Within PET-OMat-S (machine-learned potential), AuAg (Pm-3m) is found to have an energy per atom referenced to the CuPt-type structure of 7.97 meV per atom. Within LDA, SiH<sub>4</sub> (Cmcm, No. 63) (in the unit cell of GeH<sub>4</sub>) is found to have a D(E) averaged from about 0.2 eV below to about 0.2 eV above E<sub>F</sub> of 0.141 states/eV per atom. HfLi<sub>8</sub>O<sub>6</sub> (R-3, No. 148) was studied in rSCAN (remark: doubtful), where its conduction-band effective mass equals 1.70 mₑ. Within PET-OMat-S (machine-learned potential), SnCd<sub>2</sub>Pb<sub>2</sub>Te<sub>5</sub> (R3m, No. 160) ((0001) plane strained biaxially by -1.5%) is found to have a V/N of 31.8 Å³ per atom. TiWNb2O8 (#6) (-0.8% biaxial strain in the (001) plane) was studied in r2SCAN, where its lattice parameter a equals 4.810 angstrom, its b equals 2.861 angstrom, its lattice constant c equals 9.803 angstrom, its mass density equals 6.715 g/cm3, its average distance from each atom to its closest neighbor equals 1.974 angstrom and its min. Ti–1NN distance equals 1.932 angstrom. Ti<sub>2</sub>SrPbO<sub>6</sub> (P4/mmm, No. 123) (at 20 GPa) was studied in r2SCAN, where its (V − V<sub>0</sub>)/V<sub>0</sub> equals -8.333 %. Within PBEsol, BAlAsSb (P3m1, No. 156) (at 4 GPa) is found to have a D(E) averaged from about 0.4 eV below to about 0.4 eV above E<sub>F</sub> of 0.078 states/eV per atom. Within PBE, SnPbS<sub>3</sub> (R3m, No. 160) (remark: doubtful: the gap is so narrow that the bands may be inverted) is found to have a directionally averaged hole effective mass (harmonic mean) of 1.025 mₑ. TiV2NbO8 (Immm) (+1.5% shear strain between [100] and [001]) was studied in PBEsol, where its magnetic moment per atom equals 0.25 μB/atom. SnGeTi4O12 (C2) was studied in SevenNet-0 (machine-learned potential), where its lowest zone-centre optic mode frequency (negative when imaginary) equals 24.22 cm^-1. Within TPSS, MoN (P6<sub>3</sub>mc, No. 186) is found to have a V/N of 11.8 Å³ per atom. Within PET-OMat-S (machine-learned potential), ZnMgO<sub>2</sub> (P3m1, No. 156) is found to have a V/N of 12.3 Å³ per atom. Ta<sub>4</sub>Ti<sub>4</sub>CN<sub>7</sub> (Amm2, No. 38) was studied in MACE-MPA-0 (machine-learned potential), where its G<sub>H</sub> equals 122.2 GPa, its Young's modulus E in the Hill approximation equals 318.6 GPa, its isotropic Poisson ratio (VRH) equals 0.304, its polycrystalline P-wave velocity equals 6.443 km/s, its v<sub>t</sub> (polycrystal) equals 3.418 km/s and its Debye temperature from elastic constants equals 524.8 K. Within MACE-MPA-0 (machine-learned potential), Ni<sub>3</sub>Pd (C2/m, No. 12) (under uniaxial strain of +1.6% in the [001] direction) is found to have a V/N of 12.2 Å³ per atom. AlNaSi (P4/nmm, No. 129) ((110) in-plane biaxial strain of +1%, no out-of-plane cell relaxation) was studied in PET-OMat-S (machine-learned potential), where its lowest zone-centre optic mode frequency (negative when imaginary) equals 107.7 cm^-1. Heusler AlFe<sub>2</sub>V (under uniaxial strain of -1.5% in the [001] direction) was studied in LDA, where its elastic strain energy equals 3.226 meV per atom and its σ<sub>uniaxial</sub> (tensile > 0) equals -6.246 GPa.